| Compound | Symmetry | Method | Result |
|---|---|---|---|
| tetragonal Sc5Pd2As | No. 140 | r2SCAN | formation energy -0.84 eV/atom |
| orthorhombic Pd4Se | No. 43 | r2SCAN | states at the Fermi level per eV per atom of its element (Pd 4d) 0.42; states at the Fermi level per eV per atom of its element (Se 4p) 0.51 |
| Tl2AgCaCl5 | Cmc21 | r2SCAN+rVV10 | electrons per atom (filled shells, Tl 6s) 1.9; band centre from the valence band top (filled shells, Tl 6s) -3.26 eV; electrons per atom (filled shells, Tl 6p) 0.8; electrons per atom (filled shells, Ag 4d) 9.9; band centre from the valence band top (filled shells, Ag 4d) -1.72 eV; electrons per atom (filled shells, Cl 3p) 5.6 |
| tetragonal NaCu2AcF8 | No. 97 | r2SCAN | electron mass (in the ab plane) 45 m_e |
| Mn3SiC | Cmcm | r2SCAN | states at the Fermi level per eV per atom of its element (Mn 3d) 0.47; states at the Fermi level per eV per atom of its element (Si 3p) 0.13; states at the Fermi level per eV per atom of its element (C 2p) 0.10 |
| tetragonal Fe6IrGe | No. 123 | r2SCAN | states at the Fermi level per eV per atom of its element (Fe 3d) 0.62; states at the Fermi level per eV per atom of its element (Ir 5d) 0.30; states at the Fermi level per eV per atom of its element (Ge 4s) 0.062; states at the Fermi level per eV per atom of its element (Ge 4p) 0.26 |
| Ta2Be17 | R-3m | r2SCAN | absorption of a small sphere in water (400 to 700 nm) 15 μm²/μm³; absorption of a small sphere in water (700 to 1350 nm) 5.6 μm²/μm³ |
| hexagonal IrPd5 | No. 187 | r2SCAN | calculated band gap 0.00 eV |